DFT results

Crystal & System & Functional & Remark & Result \\
\hline
TiN (100), bare & reaction RuO4 → RuO3* + O* at a full inhibitor layer of 3-hexyne (bound by hexyne → C6H9* + ½ H2; 2.8 per nm²), less one molecule per cell,, 1.78 nm² cell & r²SCAN+rVV10 & not checked against measurements; its electronic state is in doubt; other bonds change too & reaction energy with the products still adsorbed, referenced to the separated reactants -8.52 eV \\
amorphous HfO$_{2}$ with 6.7×10¹⁴ OH/cm² & reaction Hf(NMe2)4 → HfC8H24N4(H)* (in which the surface's O-H bond parts, with what it took from the surface in brackets; Hf(NMe2)4 = tetrakis(dimethylamido)hafnium) at a full inhibitor layer of 1-hexyne (bound by BuCCH + OH* → C6H9* + H2O; 5.0 per nm²), less one molecule per cell,, 1.19 nm² cell, gas at 10 Pa & transition-state theory on optB88-vdW//r²SCAN+rVV10 & not checked against measurements; from a constrained structure, not a true saddle; one patch of a glass that a learned potential made; the product can fall back, so it assumes a further step that takes 1 s; the top may be a constrained point on the way into the layer; with estimated vibrations & log10 of the net rate per site in s⁻¹ at 150 °C, ignoring competing reactions -10.0; log10 of the net rate per site in s⁻¹ at 250 °C, ignoring competing reactions -12.1; log10 of the net rate per site in s⁻¹ at 350 °C, ignoring competing reactions -13.5 \\
bare W(110) surface & H2 adsorbed on a full inhibitor layer of trimethoxy(phenyl)silane (bound by SiPh(OMe)3 → SiC9H13O3* + ½ H2; 1.3 per nm²), 1.48 nm² cell & r²SCAN+rVV10 & some of the layer's molecules broke further as it was packed & Δμ per cell on adsorption (positive for positive end outward) -0.01 e Å; work function change ΔΦ on adsorption 0.02 eV; adsorption-energy ZPE correction 0.06 eV; entropy change upon adsorption within the harmonic approximation, T = 250 °C, p = 1 bar -77 J/(mol K) \\